compound, space group, system, functional, remark, result, measured
bcc Au(111), -, 17.8 Å film, WC, doubtful: it includes the strain energy of another functional's geometry, surface energy 1.20 J/m^2, "Au (fcc, Fm-3m): mean surface energy 1.4 J/m²"
Mg2Zn2S3Se, Pmm2, -, TASK, -, average electron effective mass 0.28 mₑ, -
AuCrV2O7, C2, "neutral Cr_i, 33-atom cell, from the pure elements", LDA, doubtful: it includes the strain energy of another functional's geometry, formation energy E_f 0.69 eV, -
Nb4CN2, I-4m2, -, PET-OMat-S (machine-learned potential), -, incompressibility 249 GPa, -
Ga13Ge2, R-3m, -, PBE, doubtful, N(E) within ~0.4 eV of EF 0.264 states/eV per atom, -
Mg3Ru2, P4132, -, PBEsol, -, N(E) within ~0.4 eV of EF 0.527 states/eV per atom, -
rhombohedral Bi(11-20), -, 13.7 Å film, WC, -, N(E) within ~0.2 eV of EF 0.318 states/eV per atom, -
TiNiGe2, Pmn21, -, MACE-MPA-0 (machine-learned potential), without LO-TO splitting, maximum zone-center phonon frequency (no LO-TO splitting) 246 cm⁻¹, -